First-principles data

tetragonal Al1 Mg2 Na1 S4 (I-42m) by WC -> Voigt–Reuss–Hill shear modulus 12.28 GPa, polycrystalline Young's modulus (Hill) 33.24 GPa, C11 86.85 GPa, C12 39.17 GPa, C13 42.08 GPa, C33 32.72 GPa
γ2-Mn5Al8 (R3m), Na incorporated on the Mn sublattice (next to 3 Al and 9 Mn), 1 in 10 by DFT-PBEsol (remark: doubtful) -> total spin moment per cell 16.33 μ_B